Computed values

Sn$_{2}$PbSi (tin lead silicide) (Pmm2) | PBEsol (remark: doubtful) | density of states within about 0.2 eV of the Fermi level: 0.101 states/eV per atom